DFT results

Q: What does r²SCAN+rVV10 give for the reaction F* + H* → HF(g) (recombinative desorption) at two neighbouring top atoms (Ge-F and Ge-H) on H-terminated Si(111) except at the reaction site (slab model with a 1.15 nm² lateral cell)?
A: The F-H distance at the transition state (a bond that the reaction forms) is 1.16 Å, the Ge-H distance at the transition state (a bond that the reaction breaks) is 1.90 Å, the Ge-F distance at the transition state (a bond that the reaction breaks) is 2.05 Å and the lower bound on the transition state's imaginary frequency is 788 cm-1.